Computed values

Within PBEsol + non-self-consistent spin-orbit coupling on rescaled r²SCAN geometries, a freestanding 0.98-nm-thick (0001)-oriented thin film of Ta₂N (P-3m1, #164) (slab of 6 atomic layers cleaved to leave Ta 1.26 Å above the underlying N plane on each face) is found to have a density of states at the Fermi level of 0.496 states/(eV atom).
Within LDA on PBEsol geometries, random substitution of titanium by molybdenum in TiN (Fm-3m, #225) (12.0 defects per 100 lattice sites, i.e. 24% of the Ti sublattice) is found to have a density of states at the Fermi level of 0.36 states/(eV atom).
Within RPBE on rescaled r²SCAN geometries, a freestanding 1.3-nm-thick (110)-oriented thin film of Al₃Sc (Pm-3m, #221) (9 atomic layers thick, Al-terminated top and bottom, top side covered with 4.2 ordered F adatoms per nm²) is found to have a density of states at the Fermi level (per atom of the conductor) of 0.442 states/(eV atom).
Ru₄₈Mo₁₂N₄₀ in the amorphous state (formed by rapid cooling of the melt) was studied in r²SCAN on PBEsol geometries (remark: some light atoms bonded to each other; not fully relaxed; a learned potential made the glass), where its density of states at the Fermi level equals 0.58 states/(eV atom).
Within RPBE on rescaled r²SCAN geometries, a free-standing 2 nm diameter [111] nanowire of IrAl (Pm-3m) (122 atoms per repeat, as Al61Ir61) is found to have a density of states at the Fermi level of 0.278 states/(eV atom).
Within PBEsol on rescaled r²SCAN geometries, an isolated [100] nanowire with a diameter of 0.82 nm, made of HfSi₂ (Cmcm, #63) (12 atoms per unit cell, composition Hf₄Si₈) (remark: partly reconstructed from the ideal cut) is found to have a density of states at the Fermi level of 0.800 states/(eV atom).
A freestanding 1.34-nm-thick (100)-oriented thin film of TaC (Fm-3m, #225) (thickness of 6 atomic planes) was studied in PBEsol on rescaled r²SCAN geometries, where its density of states at the Fermi level equals 0.266 states/(eV atom).
Within RPBE on rescaled r²SCAN geometries, an isolated [001] nanowire with a diameter of 0.95 nm, made of PtSi (Pnma, #62) (28 atoms per unit cell, composition Pt₁₄Si₁₄) (remark: partly reconstructed from the ideal cut) is found to have a density of states at the Fermi level of 0.424 states/(eV atom).